{"compound": "gaseous Hf(OSiH2OSiH2OH)CpCl2", "method": "ωB97X-D3(BJ)", "electric dipole moment [D]": 5.23}
{"compound": "V_O + H near the interface of a-ZrO2 on a-Al2O3", "system": "0.6 Å from interface 1 on the amorphous ZrO2 side", "method": "TASK", "remark": "one site in one model; the passivant doesn't stay bonded at the defect; a nearby site is lower; a lower state of another sort isn't counted; includes a wider rearrangement of the stack; its depth differs with its charge; the same calculation in HSE06 missed its lab check", "Fermi level above the amorphous ZrO2 VBM at which charge states +3 and +1 have equal formation energy [eV]": 2.26}
{"compound": "a-InGaO (In:Ga = 1:2)", "system": "O atom (bonded to 1 In and 3 Ga; 3.88 Å from the defect) at an O vacancy (charge +2; the missing O was bonded to 3 In and 1 Ga; nearest metals Ga at 2.3 Å, In at 2.3 Å, In at 2.4 Å, In at 2.7 Å and Ga at 2.9 Å)", "method": "r²SCAN", "remark": "not checked against measurements; a learned potential made the glass; without the cell's charged background, about 0.2 eV higher per unit of positive charge; with the core hole its sign may differ", "initial-state chemical shift of the O 1s binding energy from its mean in the defect-free film [eV]": 0.37, "change in the atom's initial-state O 1s binding energy on introducing the defect [eV]": 0.07}
{"compound": "ZrSiO4 (zirconium(IV) silicate)", "space_group": "No. 141", "system": "Ca(Si) center, under the most favourable growth conditions for the dopant, Δμ_Ca = -5.95 eV and Δμ_Si = -7.11 eV relative to the elemental phases", "method": "r2SCAN with HSE06 band edges", "remark": "not converged with the cell's size; an unsure finite-size correction; not checked against measurements", "energy of formation for net charge +4 with the electron chemical potential at the VBM [eV]": 2.50}
{"compound": "vacant O site near the junction of HfSiO4 with the (001) surface of Si", "system": "2.7 Å into the amorphous HfSiO4 from interface 1, the upper (001) face of Si against HfSiO4, total charge 0, reaction: the O vacancy + H2 → 2 H on its cations", "method": "HSE06 + transition-state theory with a kT/h prefactor", "remark": "one path at one site in one model; an end point may not be fully relaxed; more than one step, with one saddle converged; not checked against measurements", "base-10 logarithm of the zero-point-corrected forward rate in s⁻¹ at 125 °C": 4.8, "base-10 logarithm of the zero-point-corrected forward rate in s⁻¹ at 400 °C": 8.3}
{"compound": "Si(110) covered with hydrogen except at the reacting site", "system": "band of the Ge-C stretch of CH3 bonded to Ge (one mode per cell) at the reacting site before the step CH3* + H* → CH4(g) (at two bonded surface atoms (Ge-CH3 and Ge-H)), 1.3 nm² surface cell", "method": "GGA-PBEsol", "remark": "not checked against measurements", "infrared band strength per cell for out-of-plane polarisation [km/mol]": 1.9}
{"compound": "gaseous AlF(NH2)", "system": "name: amidofluoroaluminium", "method": "binary-encounter-Bethe (BEB) theory on G0W0 levels//ωB97X-D3(BJ)", "remark": "this method missed its lab check", "maximum total EI cross section [Å²]": 6.79}
{"compound": "hydroxylated bixbyite Y2O3(111) surface with 3.1 bridging OH groups per nm²", "system": "Cl atom (in Cl3Hf; bonded to Hf; accepting an H bond from O) of reacted HfCl4 (split into Cl3Hf (on O and Y) and Cl (on Y)), areal coverage of 0.52 per square nanometer", "method": "HSE06 ΔSCF on r2SCAN+rVV10 geometries", "remark": "not checked against measurements; other products may be lower", "chemical shift ΔE_b of the chlorine 2p3/2 binding energy relative to chlorine bonded to hafnium in HfCl4 vapour [eV]": -3.95}
{"compound": "reaction of RuCl4 with SiH2Cl2 to form Ru(SiHCl2)Cl3 and HCl in the gas phase", "method": "r2SCAN-D4//ωB97X-D3(BJ)", "remark": "not checked against measurements; a ground state's spin is unsure; part of the path wasn't followed, so the barrier may be higher", "activation enthalpy at 298 K relative to the separated reactants on the singlet surface [kJ/mol]": 63.0}
{"compound": "t-HfO2:Sr (P42/nmc) with 6.25% Sr on the cation sublattice and 3.12% charge-compensating V_O on the O sublattice", "system": "polar-phase (111) in-plane lattice, ε_∥ = 0%, this phase in its lowest-energy epitaxial orientation, single quasirandom Hf30Sr2O62 supercell", "method": "HSE06 on r2SCAN+rVV10 geometries", "remark": "the same calculation in r2SCAN+rVV10 missed its lab check; the tetragonal cell is distorted, and is tetragonal only on average", "relative energy with respect to the ferroelectric Pca2_1 film [meV per formula unit]": -20.8}
{"compound": "Ge4SeS3", "space_group": "P-1", "system": "Mo on Ge's site, an ordered alloy, on the 2i site with 3 S neighbours at a mean 2.44 Å", "method": "DD-RSH-CAM", "zero-phonon transition energy for hole capture by the q = 0 defect [eV]": 0.83, "Franck–Condon shift for hole capture at charge 0 [eV]": 0.26, "average phonon energy for hole capture in charge state 0 [meV]": 27, "Huang–Rhys factor (lower bound) for hole capture in the 0 charge state": 9.5, "classical NMP hole-capture barrier (initial charge state 0) [eV]": 0.32, "peak emission energy E_em for hole capture at charge 0 (if radiative) [eV]": 0.57}
{"compound": "Mo", "space_group": "Im-3m", "system": "randomly placed Ru atoms on Mo sites, 12.0 per 100 lattice sites", "method": "GGA-PBEsol", "closest Ru···Ru contact [Å]": 2.73, "closest Ru···Mo contact [Å]": 2.55, "closest Mo···Mo contact [Å]": 2.57}
{"compound": "a-InGaO (In:Ga = 2:1)", "system": "O atom (bonded to 3 In; 2.69 Å from the defect) at an O vacancy (charge +2; the missing O was bonded to 2 In and 1 Ga; nearest metals In at 2.2 Å, In at 2.2 Å, Ga at 2.9 Å, In at 3.1 Å and Ga at 3.2 Å)", "method": "LAK on r2SCAN geometries", "remark": "such values missed their lab check; a learned potential made the glass", "¹⁷O quadrupolar coupling constant C_Q [MHz]": 4.90}
{"compound": "monoclinic hafnium(IV) oxide", "system": "(C(O)–Ta(Hf)) defect complex, charge 0, spin 1/2, on the O site with 4 Hf at a mean 2.20 Å, about C1 symmetry, nucleus: O with 3 Hf at 2.14 to 2.24 Å and 1 Ta at 2.22 Å, 2.53 Å from the atom with the most spin", "method": "HSE", "remark": "this charge is never the stable one", "¹⁷O A-tensor eigenvalue of smallest magnitude [MHz]": -17.1, "¹⁷O principal hyperfine coupling constant (middle by magnitude) [MHz]": -17.7, "¹⁷O principal hyperfine coupling constant (largest in magnitude) [MHz]": -47.3, "A_iso^core(¹⁷O) [MHz]": 7.75}
{"compound": "SO4²⁻ binding to [Ir(H2O)6]³⁺ in water to give [Ir(SO4)(H2O)5]⁺ with release of H2O", "system": "ligand, in any protonation state: sulfate", "method": "PBE0-D3(BJ)/SMD//B3LYP-D4 with 12 explicit outer waters", "remark": "the same calculation in ωB97M-V/SMD missed its lab check; the method's mean absolute error on like measurements is 3.3 log units", "common logarithm of the equilibrium binding constant at 25 °C": 6.3}
{"compound": "the reaction SiH2Cl2* → SiH2Cl* + Cl* on Si-terminated TaSi2(10-12) precovered with 7.9 Br per nm²", "system": "1.53 nm² cell", "method": "RPBE//rev-vdW-DF2", "remark": "the layer has a lower arrangement that the search missed; the surface itself rearranges; the layer rearranges into a higher form than its reference, and a lower one may exist; may include a further rebuilding of the surface; only an estimate, as no saddle converged", "transition-state energy relative to the gas-phase reactant [eV]": 3.64}
{"compound": "the aqueous oxidation of the Si-H bond of Si-H on the dimer of a nine-atom cage cut from Si(100) and capped with H (a cluster model of silicon) by H2O2 with HF", "system": "3 further explicit waters, etchant at 1 mol/L, its parts already together, one-step oxidation", "method": "PBE0-D3(BJ)/SMD//B3LYP-D4", "remark": "this method missed its lab check", "maximum Gibbs energy rise from the reactants or any minimum to a later transition state at 25 °C [kJ/mol]": 125.2, "log10 of the per-bond transition state theory rate in s⁻¹ at 25 °C with 1 M preformed etchant complex": -9.1}
{"compound": "4H-carborundum", "space_group": "No. 186", "system": "(C(Si)–Mg(Si)) defect complex, 4H polytype, charge +1, spin 3/2, on the hexagonal site of Si and the quasi-cubic site of Si, about Cs symmetry, nucleus: C with 3 Si at 1.85 to 1.86 Å and 1 Mg at 2.13 Å, 3.15 Å from the atom with the most spin, mean of 2 alike", "method": "PBEsol on HSE06 geometries", "A_iso(¹³C) [MHz]": 8.55, "b(¹³C) (where A∥ = a + 2b) [MHz]": 9.78, "atomic spin population (Voronoi partitioning) [electrons]": 0.331}
{"compound": "ZrO2 with the monoclinic P21/c structure, Ho acceptors on 18.8% of the cation sublattice, O-site vacancies (4.69%) providing charge compensation", "system": "zero stress, one Zr26Ho6O61 special quasirandom structure (SQS)", "method": "r2SCAN+rVV10", "remark": "not checked against measurements", "one third of the trace of the optical dielectric tensor": 4.65}
{"compound": "silanol-terminated SiO2 (α-cristobalite, (101) face) with 4.9 single ≡Si–OH sites per nm²", "system": "O atom (in C3H11AlNO3; bonded to H and O; accepting an H bond from O) of the adsorbed product of the step O-AlH2(NMe3)* + O3 → O-AlH(NMe3)(OOOH)* (earlier: AlH3(NMe3) binds at O-H and loses H as H2), areal coverage of 0.61 per square nanometer", "method": "PBEsol ΔSCF on r2SCAN+rVV10 geometries", "remark": "its lab check passed, but had no case like this; the product may have lower forms; less sure, as electrons probably drifted into a level that the hole pulls down", "O 1s binding energy (referenced to the vacuum level of the adsorbate-free surface, calibrated to one measured line) [eV]": 540.43, "ΔBE(O 1s) vs. the substrate peak [eV]": 2.49}
{"compound": "isolated neutral Ta–Hg atom pair", "system": "lowest state found, E(AB) − E(A) − E(B)", "method": "scalar-relativistic PBE0", "remark": "not checked against measurements; lacks spin-orbit coupling, which matters here", "interatomic potential at 2 Å [eV]": 4.690, "interatomic potential at 2.2 Å [eV]": 1.793, "interatomic potential at 2.4 Å [eV]": 0.534, "interatomic potential at 2.6 Å [eV]": -0.039, "interatomic potential at 2.8 Å [eV]": -0.241}
{"compound": "clean W(110) surface", "system": "C atom (bonded to H and 2 C, and to W of the surface; C-C 1.49 to 1.50 Å, C-surface W 2.36 Å) of intact adsorbed RuCp2, areal coverage of 0.88 per square nanometer", "method": "PBEsol ΔSCF on r2SCAN+rVV10 geometries", "remark": "its lab check passed, but had no case like this; partly dissociated, with a bond stretched by over 18%", "C 1s core-level binding energy relative to E_F (calibrated against one experimental peak) [eV]": 284.43}
{"compound": "the reaction Al(C2H5)2* → Al(C2H5)* + C2H5* on Al-terminated NiAl(100)", "method": "r2SCAN+rVV10//rev-vdW-DF2", "remark": "this method puts whole depositions too far uphill", "reaction energy for separately adsorbed reactants and products [eV]": -0.79}
{"compound": "the first transition state in the aqueous cleavage of the B-O bond of B(OH)2-OSi(OH)3 (a cluster model of borosilicate glass) by OH⁻", "system": "2 further explicit waters, etchant at 1 mol/L, associative path; at this point: B-O forms", "method": "ωB97M-V/SMD//B3LYP-D4", "bond order (Wiberg) of the B–O linkage to the departing fragment": 0.87, "central B atomic charge (IAO) [e]": 0.90, "net atomic charge of the leaving O from IAO population analysis [e]": -0.91, "Wiberg bond index of the forming B–O bond": 0.35}